Compound	Symmetry	System	Theory	Electronic DOS in a window of about ±0.2 eV centered on the Fermi energy [states/eV per atom]	Strain-induced change in total energy [meV atom⁻¹]	Mean biaxial stress (tension positive) [GPa]
NiAgCu5	R3m	+2% biaxial strain in the (0001) plane, other dimensions held	PBEsol	0.459	10.95	6.816